DFT results

1. 2H-Ge, +1.5% uniaxial strain along [1-100]: Tersoff (force field) energy difference ΔE with respect to the unstrained lattice 2.248 meV atom⁻¹, uniaxial stress (+ tensile, − compressive) 2.118 GPa
2. SnReS4 [Cm]: LDA average DOS within approximately ±0.2 eV of the Fermi level 0.239 states/eV per atom